r2SCAN meta-GGA gives KO12Th2V3 (C2/c, monoclinic) (window: 120 400) an absolute Raman efficiency of the dominant line in the 120–400 cm⁻¹ window of 258.2 10⁻⁹ per cm and steradian, a total Raman efficiency S_tot in the 120–400 cm⁻¹ window without LO lines of 809.2 10⁻⁹ per cm and steradian, an area of the dominant Raman band in the 120–400 cm⁻¹ window normalised to the whole-spectrum area of 15 % and a maximum zone-center phonon frequency without the nonanalytic correction of 918 cm^-1.